| Formula | Symmetry | System | Theory | Surface energy [J/m²] |
|---|---|---|---|---|
| Th4CN3 | Pm-3m, no. 221 | (310) surface | DFT (r2SCAN) | 1.45 |